| Compound | Space group | Case | Functional | Remark | Result |
|---|---|---|---|---|---|
| AsGa | F-43m | substitutional Sb on the As site at the Ga core of the Lomer edge dislocation, Burgers vector 1/2⟨110⟩, line along ⟨110⟩, glide plane (001), core structure: 5/7 ring, one defect per 16.0 Å of line | HSE06 on r²SCAN geometries | the same calculation in r2SCAN missed its lab check in Si; the crystal between the cell's cores is strongly sheared | binding energy to the dislocation (positive if they attract, charge 0) 0.75 eV |
| alpha-Al2O3 | R-3c | zinc-for-aluminum substitution complexed with a carbon-for-aluminum substitution (Zn(Al)–C(Al)), charge +2, spin 1, about C1 symmetry, nucleus: O with 3 Al at 1.79 to 1.88 Å, 2.51 Å from the atom with the most spin | r²SCAN on HSE06 geometries | in a test radical the isotropic part was over 25% off the all-electron value | isotropic ¹⁷O hyperfine coupling a -12.0 MHz; axial ¹⁷O hyperfine coupling b (A∥ = a + 2b) -6.77 MHz |
| interstitial H in amorphous Sn-Zn oxide (Sn:Zn = 1:1) | - | mean over sites | hybrid DFT (HSE06) | a learned potential made the glass; not checked against measurements; only 5 of 18 sites gave a value; in r2SCAN it would probably ionise first at most sites; a larger cell would probably lower r2SCAN's barrier at some sites | lowest single-hop barrier (charge -1, from H on metal to a hydroxyl) 0.78 eV |
| Si(100)-(2×1), with one F on each dimer atom | - | C atom (in C6H18N3Sn; bonded to 3 H and N; one of 6 alike) of reacted Sn(NMe2)4 (split into C6H18FN3Sn (with F from the slab, with no bond to the surface) and C2H6N (on Si)), coverage 0.85 per nm² | r²SCAN ΔSCF on r²SCAN+rVV10 geometries | its lab check passed, but had no case like this; other products may be lower | core-level C 1s binding energy (from the vacuum level of the adsorbate-free surface, calibrated to one measured line) 291.45 eV |
| the reaction Sc(Me-amd)Cp2* → Sc(Me-amd)(Cp)* + (Cp)* on Al/Sc-terminated Al3Sc(111) precovered with 6.9 H per nm² | - | 2.03 nm² cell, Me-amd: N,N'-dimethylacetamidinate | harmonic transition-state theory on rev-vdW-DF2 | this method missed its lab check on clean surfaces' barriers; the search may have missed a lower arrangement of the layer; the barrier may be far too high, as the top wasn't joined to the reactant; any barrier to entering the layer is left out; no saddle, as the path falls straight to the products; may be too fast, as any rise to the separated fragments isn't counted | log10 of the reaction probability per collision from the gas (300 °C, if the layer doesn't block it) -5.7 |
| germanium (100) surface (2×1) whose dimers each carry one hydrogen atom and one OH group, with all the groups on the same side of the row | - | surface Ge atom (bonded to H and 2 Ge, and to F of the adsorbate; 1.6 Å below the adsorbate-free surface's top heavy atom) beside reacted ClF3 (split into ClF (with no bond to the surface) and 2 × F (on Ge)), 0.78 nm⁻² coverage | PBEsol ΔSCF on r²SCAN+rVV10 geometries | a 3p hole stands in for the 3d one; other products may be lower | core-level Ge 3d5/2 binding energy (from the vacuum level of the adsorbate-free surface, calibrated to one measured line) 34.50 eV; core-level Ge 3d5/2 binding-energy shift (relative to the substrate's own line) 0.63 eV |
| amorphous In-Zn oxide (In:Zn = 1:5) | - | O atom (bonded to 2 In and 2 Zn; 3.15 Å from the defect) at an O vacancy (charge 0; the missing O was bonded to 1 In and 3 Zn; nearest metals Zn at 1.7 Å, Zn at 1.7 Å, Zn at 1.7 Å, In at 2.5 Å and In at 3.4 Å) | LAK on r²SCAN geometries | such values missed their lab check; a learned potential made the glass | quadrupole coupling C_Q of ¹⁷O -1.97 MHz |
| cubic InP | F-43m | cadmium-for-indium substitution complexed with a carbon-for-phosphorus substitution (Cd(In)–C(P)), charge -1, spin 1/2, about C3v symmetry, nucleus: In with 1 C at 2.23 Å and 3 P at 2.59 to 2.61 Å, 2.23 Å from the atom with the most spin, mean of 3 alike | DD-PBE0 on HSE06 geometries | - | net spin on the atom (in its Voronoi cell) -0.002 electrons |
| porous low-k organosilicate glass (SiCOH) with two methyl groups per three Si atoms (simulated as Si27C18O45H54) | - | reaction Si-O + H2S → Si-SH + H-O of one molecule with one Si-O bond, attack at the Si of one SiO3C1 unit, 1.63 Å bond picked for low saddle-point energy, leaving O shared by 2 Si with a bridging angle of 144° | PBE0-D3(BJ) on r²SCAN+rVV10 geometries | not checked against measurements; the glass is a bond-switching model | energy of the molecule beside the bond before it reacts (relative to the free gas and the empty glass) -0.27 eV |
| a-GaZnO (Ga:Zn = 1:1) | - | O atom (neighbours Ga at 1.84 Å (which has 4 O), Ga at 1.92 Å (4 O), Zn at 1.98 Å (3 O); 2.45 Å from the defect) at an O vacancy holding one H (charge +1; as H on metal; the missing O was bonded to 1 Ga and 3 Zn; nearest metals Zn at 1.9 Å, Zn at 1.9 Å, Ga at 2.0 Å, Zn at 2.4 Å and Zn at 3.7 Å) | DFT (r2SCAN) | not checked against measurements; a learned potential made the glass; without the cell's charged background, about 0.2 eV higher per unit of positive charge; with the core hole its sign may differ | initial-state O 1s binding-energy shift (relative to its element's mean in the defect-free film) 0.15 eV; initial-state O 1s binding-energy shift (relative to the same atom without the defect) 0.67 eV |
| a-InGaO (In:Ga = 1:5) | - | defect-free | DFT (r2SCAN) | such values missed their lab check; a learned potential made the glass | mean size of the quadrupole coupling C_Q of ¹⁷O (mean over 8 quenched samples) 4.92 MHz; mean size of the quadrupole coupling C_Q of ¹⁷O (lowest of 8 quenched samples) 4.78 MHz; mean size of the quadrupole coupling C_Q of ¹⁷O (highest of 8 quenched samples) 5.23 MHz; scatter (1σ) of the mean size of the quadrupole coupling C_Q of ¹⁷O (over 8 quenched samples) 0.18 MHz; mean size of the quadrupole coupling C_Q of ⁷¹Ga (mean over 8 quenched samples) 16.9 MHz; mean size of the quadrupole coupling C_Q of ⁷¹Ga (lowest of 8 quenched samples) 15.8 MHz |
| in-plane Ge diffusion at the Ir(111)/TiN(111) coincidence interface (Ti-terminated TiN) | - | domain-matched at 16:13 surface unit cells, 13.9° twist, TiN carrying strains of 0.8% and 0.8% | DFT (PBEsol) | the same calculation in r2SCAN missed its lab check; an idealized interface; metastable, as the host can rebuild around the defect | activation energy including any defect formation (along [-101]) 3.73 eV; activation energy including any defect formation (along [1-21]) 3.73 eV; activation energy in the easiest direction minus the bulk's -0.14 eV; activation energy in the easiest direction minus the bulk's, plus the segregation energy -0.38 eV |
| amorphous mixed oxide of indium, gallium and zinc in the atomic proportions 10:1:1 | - | Zn atom (bonded to 4 O and 1 H; to 4 O without the defect; 1.87 Å from the defect) at an O vacancy holding one H (charge +1; as H on metal; the missing O was bonded to 2 Ga and 1 Zn; nearest metals Ga at 1.8 Å, Zn at 1.9 Å, Ga at 2.8 Å, Ga at 3.2 Å and In at 3.5 Å) | DFT (r2SCAN) | not checked against measurements; a learned potential made the glass; without the cell's charged background, about 0.2 eV higher per unit of positive charge; with the core hole its sign may differ | initial-state Zn 1s binding-energy shift (relative to its element's mean in the defect-free film) 0.35 eV; initial-state Zn 1s binding-energy shift (relative to the same atom without the defect) 0.29 eV |
| amorphous mixed oxide of indium, gallium and zinc in the atomic proportions 2:1:1 | - | O atom (bonded to 1 In, 1 Ga and 2 Zn at 1.90 to 2.29 Å), non-defective cell, melt-quench realization 8 | LAK on r²SCAN geometries | such values missed their lab check; a learned potential made the glass | quadrupole coupling C_Q of ¹⁷O 3.70 MHz |
| aqueous conversion of [Ta(C6H5O3)(OH)4] (distorted octahedral, singlet, ligand bound by 1 carbonyl O and 1 phenolic O) to [Ta(C6H5O3)(OH)4(H2O)] (octahedral, singlet, ligand bound by 1 phenolic O) | - | balanced by liquid water; ligand, in any protonation state: maltolate | r²SCAN-D4/SMD//B3LYP-D4 with no outer waters | not checked against measurements | standard Gibbs energy change at 25 °C 25.3 kJ/mol |
| NiCp2 adsorbed on Ni/Si-terminated NiSi(111) precovered with 5.2 CH3 per nm² | - | 1.54 nm² cell | rev-vdW-DF2 | - | net Bader charge on the adsorbate -1.04 e; work function change on adsorption -0.08 eV; highest harmonic wavenumber of the adsorbate 3160 cm-1 |
| m-HfO2(001) on a-SiO2 | - | O atom (bonded to 2 Si at 1.58 to 1.69 Å with an angle of 123°; 2.4 Å from the defect's centre; 6.1 Å into the amorphous SiO2 from the interface) at an O vacancy (charge +2; 4.9 Å into the amorphous SiO2 from the interface) in a stack | r²SCAN ΔSCF on HSE06 geometries | atoms' shifts narrowly missed their lab check; one small model of the interface; a final state kept from drawing electrons into an empty level | core-level O 1s binding-energy shift (relative to the same atom without the defect) 2.87 eV |
| zinc-blende ZnS(110), with one H2S for each top Zn, a third of them split into SH and H | - | Ti atom (in Cl3Ti; bonded to 3 Cl, and to S of the surface) of the adsorbed product of the step S-H* + TiCl4 → S-TiCl3* + HCl, coverage 0.82 per nm² | PBEsol ΔSCF on r²SCAN+rVV10 geometries | not checked against measurements; the surface is metastable, as it has a lower form; the product may have lower forms; less sure, as electrons probably drifted into a level that the hole pulls down; less sure for a transition metal in a compound | core-level Ti 2p3/2 binding-energy shift (relative to Ti bonded to 4 Cl in gaseous TiCl4) -3.22 eV |
| C6H6/Rh(100) adsorption system | - | - | detailed balance with unit sticking on RPBE//rev-vdW-DF2 | the same calculation in rev-vdW-DF2 missed its lab check on binding energies | log10 of the desorption rate constant in s⁻¹ (200 °C) 4.2; log10 of the desorption rate constant in s⁻¹ (300 °C) 6.4; log10 of the desorption rate constant in s⁻¹ (400 °C) 7.9 |
| wurtzite GaN | P63mc | rhenium-for-gallium substitution (Re(Ga)), charge +3, spin 1/2, about Cs symmetry, nucleus: Re with 4 N at 1.86 to 1.88 Å, part of the defect and with the most spin | hybrid DFT (HSE06) | - | net spin on the atom (in its Voronoi cell) 0.650 electrons; net s spin on the atom (in its PAW sphere) 0.007 electrons; net p spin on the atom (in its PAW sphere) -0.001 electrons; net d spin on the atom (in its PAW sphere) 0.669 electrons |
| clean W(110) surface | - | band of the C-H stretch of CH bonded to two C and W (the highest in wavenumber of 3 such; 2 modes per cell) at the reacting site after the step aniline → NHPh* + H* (aniline dissociates at a bond to H), simulation cell of 1.1 nm² | rev-vdW-DF2 | the product may have lower forms | mean length of the stretching bonds 1.093 Å |
| wurtzite AlN | P63mc | B on Al's site next to O on N's site, charge 0, spin 1/2, about Cs symmetry, nucleus: Al with 4 N at 1.88 to 1.93 Å and 1 B at 2.46 Å, 2.46 Å from the atom with the most spin, mean of 2 alike | r²SCAN on HSE06 geometries | - | quadrupole coupling eQVzz/h of ²⁷Al -2.26 MHz; net spin on the atom (in its Voronoi cell) 0.063 electrons |
| α-As2Te3 | C2/m | interstitial K | hybrid DFT (HSE06) | this charge state isn't settled | distance from the K atom to its nearest neighbour, As (charge +1) 2.93 Å |
| beta-Ga2O3 | - | interstitial hydrogen complexed with a vacant gallium site (H(i)–Va(Ga)), Ga site surrounded by 4 O atoms averaging 1.84 Å away, m_tot(q = -1) = 1 μB, m_tot(q = -2) = 0 μB, q = -2 not in its ground-state configuration | DD-r²SCAN | the host also self-traps holes; such barriers missed their lab check, and real ones can be far lower | Marcus capture barrier (hole capture at charge -2) 0.54 eV |
| GaInO4Zn | P2/m | vacant indium site complexed with a tin-for-gallium substitution (Va(In)–Sn(Ga)), ordered-cation cell, In site, coordination number 6 (O), d_avg = 2.19 Å, M = 1 μB (q = -1), M = 0 μB (q = -2) | HISS + one-dimensional multiphonon theory with HSE06 coupling | the same atoms are lower as another defect; such values missed their lab check badly, and real capture can be far faster | direct multiphonon capture cross-section at 300 K (electron capture at charge -1) 5.5e-19 cm² |
| free-standing (10-10) La2O3 slab (hexagonal, P-3m1) comprising 4 cation layers | - | orientation referred to a 3.9 Å × 3.9 Å × 6.1 Å cell, 2×1 periodic cell, after adsorption of 5 H2O per 48 Å² on each face | LDA on r²SCAN+rVV10 geometries | the same calculation in r2SCAN+rVV10 missed its lab check; the bare film is only metastable | energy change from the bare film (per H2O taken up, negative if favorable) -1.778 eV |
| bare Cu(100) surface | - | ordered monolayer of the carboxylic acid C7HF5O2 (R-COOH → RCOO* + ½ H2, R = pentafluorophenyl), 2.63 molecules per square nanometre, with 1 in the computational cell | r²SCAN+rVV10 on rev-vdW-DF2 geometries | this kind of calculation missed its lab check; such changes were mostly too negative | change in work function on coating 0.01 eV |
| the aqueous cleavage of the Si-Ge bond of Si(OH)-Ge at a corner of a ten-atom cage cut from silicon and capped with H, as on a (111) face, with Si elsewhere (a cluster model of SiGe) by OH⁻ | - | 3 further explicit waters, etchant at 1 mol/L, direct path with no adduct | ωB97M-V/SMD//B3LYP-D4 | this method missed its lab check; the change with temperature is unreliable; ωB97M-V's barriers for Ge and SiGe are far above those from measured etch rates | Gibbs energy barrier at 80 °C (largest rise from the reactants or any minimum reached first) 61.3 kJ/mol; log10 of the Eyring rate per bond in s⁻¹ (80 °C, 1 mol/L of etchant) 3.8 |
| zinc blende Al0.75Sc0.25N with Hf on 2.08% of the cation sites and C on 2.08% of the anion sites | - | stress-free, one quasi-random Al35Sc12HfCN47 cell | DFT (r2SCAN) | not checked against measurements | energy relative to the wurtzite phase 105.0 meV per formula unit |
| a-Si3N4 terminated by F (4.3 nm⁻²) and NH (4.3 nm⁻²) | - | Hf atom (bonded to 4 Cl, and to N of the surface) of intact adsorbed HfCl4, 0.86 nm⁻² coverage | r²SCAN ΔSCF on r²SCAN+rVV10 geometries | its lab check passed, but had no case like this; one small patch, and a learned potential made the glass; the surface is metastable, as it has a lower form; its calibration, in a metal, may not carry over; less sure for a transition metal in a compound | core-level Hf 4f7/2 binding energy (from the vacuum level of the adsorbate-free surface, calibrated to one measured line) 22.31 eV |
| V/Ru(0001) (single adatom) | - | - | RPBE | the same calculation in r2SCAN+rVV10 missed its lab check on metal adatoms | adsorption energy from the free atom (negative if bound) -4.835 eV |
| gas-phase oxidative addition TaHCp2 + N2H4 → TaH(NH2)2Cp2 | - | - | PBE0-D3(BJ)//ωB97X-D3(BJ) | the same calculation in ωB97M-V missed its lab check on transition metals' reaction enthalpies; strong spin-orbit coupling is left out | reaction enthalpy at 298 K -240.6 kJ/mol |